Task: estimate the r2SCAN result for ZrW4Mo5 in P4/mmm.
Answer: bulk modulus K 255 GPa

Q: What does r2SCAN give for Ge4Sn2V6Y in P6/mmm, No. 191?
A: The bulk modulus K is 148 GPa.

Q: What does r²SCAN+rVV10 give for SeSi in C2, No. 5?
A: The bulk modulus K is 25 GPa.

Task: estimate the r2SCAN result for BaF8SrZn2 in I-4, No. 82.
Answer: bulk modulus K 61 GPa

Q: What does r²SCAN+rVV10 give for Ni3P2S8 in P-3m1, No. 164?
A: The bulk modulus K is 23 GPa.

Task: estimate the r²SCAN+rVV10 result for AsBa8Pd3 in R-3m, No. 166.
Answer: bulk modulus K 14 GPa

Q: What does r2SCAN give for BiPd5Se in P4/mmm, No. 123?
A: The bulk modulus K is 133 GPa.

Q: What does r2SCAN give for BaTa5O8 in P4/m?
A: The bulk modulus K is 199 GPa.

Q: What does r2SCAN give for IrSi3Sm in I4mm, No. 107?
A: The bulk modulus K is 137 GPa.

Q: What does r2SCAN give for Pt3RuSc4 in P4/mmm, No. 123?
A: The bulk modulus K is 152 GPa.

Task: estimate the r2SCAN result for AgMg4Pd3 in R-3m, No. 166.
Answer: bulk modulus K 94 GPa

Q: What does r2SCAN give for FeNb6Ni in Pm-3, No. 200?
A: The bulk modulus K is 181 GPa.